Computed values

We ran DFT (r2SCAN) on Mn₃Fe₉Co (P1) and found that its formation energy per atom is 0.05 eV atom⁻¹.
We ran the study of adsorption in HSE06+D4 (starting from r2SCAN's structures) on the (010) surface of CrVMoO7 (P-1) and found that its adsorption energy of hydrogen from HSE06 with the D4 dispersion correction is -0.55 eV.
When MnGa2I8 (C2/m) is calculated with r2SCAN+U+rVV10, the calculated minimum direct band gap is 2.16 eV and the bandgap calculated with spin–orbit coupling (SOC) is 1.84 eV.
When InHf₆N₄ (Cmcm) is calculated with DFT (r2SCAN), the bulk elastic modulus is 198 GPa.